DFT results

We ran rev-vdW-DF2 on the band of the antisymmetric La-O stretch of OH bonded to La (one mode per cell) at the reacting site before the step La-O-H* + Hf(NMe2)4 → La-O-Hf(NMe2)3* + HNMe2 (earlier: LaCp3 binds at O-H and loses Cp as CpH, then H2O replaces the grafted group's Cp with OH, releasing CpH (twice)) on α-cristobalite SiO2(101) with 4.9 single silanols per nm² (1.6 nm² cell) (remark: not checked against measurements; other bonds also changed, which the equation doesn't show; less sure, as it couples to atoms that were held) and found that its IR intensity per cell with the field normal to the surface is 0.2 km/mol.